DFT results

Formula  Case  Method  a-axis length [angstrom]  Cell parameter along the b axis [angstrom]  z_max − z_min of the atomic positions [angstrom]
Si2Ge2H  two-dimensional structure  DFT (PBEsol)  3.919  6.765  13.52